First-principles data

According to EAM (force field), cubic NiCo3 (Pm-3m) has a wavenumber of the lowest-lying optical phonon at the Brillouin zone centre (negative if imaginary) of 206.9 cm^-1.
At the MACE-MPA-0+D3(BJ) (machine-learned potential) level, hexagonal ordered In0.5Ga0.5S0.5Se0.5 (P63mc) (+2.25% shear strain between [1-100] and [0001]) shows a wavenumber of the lowest-lying optical phonon at the Brillouin zone centre (negative if imaginary) of 20.89 cm^-1.